Computed values

rev-vdW-DF2 gives Ru(10-11): C2H2* → 2 CH* (remark: not checked against measurements) a ΔE_rxn (species adsorbed separately) of -1.20 eV.
rev-vdW-DF2 predicts that the surface reaction between Zn(C2H5)2* and MoOF4* giving Zn(C2H5)2F* and MoOF3* on molybdenum (110) (remark: this method puts whole depositions too far uphill; a bond is so stretched that an adsorbate may be little more than its pieces) has a ΔE_rxn (species adsorbed separately) of -0.38 eV.